Computed values

DFT-LDA gives molybdenum at the tungsten position (10-fold site) in WAl₄ (Cm) (1-in-6 replacement) (remark: doubtful: it includes the strain energy of another functional's geometry) a substitutional energy of -0.50 eV.